DFT results

compound & case & theory & remark & work function φ [eV] \\
\hline
WNbS3Se & two-dimensional structure, uniaxial ΔL/L_0 = +1.5% along the in-plane direction orthogonal to a shortest lattice vector & PBE & doubtful & 5.83 \\
NiOCl & two-dimensional structure, lattice fixed to that of CrOCl & PBE & - & 6.00 \\
NbS2 & two-dimensional structure, +3% in-plane uniaxial strain perpendicular to the shortest lattice vector, other dimensions fixed & PBEsol & - & 6.13 \\
Zr3Se4Te2 & two-dimensional structure & rev-vdW-DF2 & doubtful & 5.37 \\
WTeO6 & two-dimensional structure & PBEsol & doubtful & 9.54 \\
ZrSnS2Se2 & two-dimensional structure & optB88-vdW & doubtful & 6.07 \\
VSe2 & sheet & LDA & doubtful & 5.24 \\
SnZrTaSe6 & two-dimensional structure & SCAN & - & 5.60 \\
NbO2 & two-dimensional structure & PBE & - & 7.05 \\
GeBiSbS4 & two-dimensional structure & LDA & doubtful & 6.08 \\
C & two-dimensional structure, ε_biax = +3% in plane & PBEsol & doubtful & 4.55 \\
TiS2 & two-dimensional structure & rev-vdW-DF2 & doubtful & 5.91 \\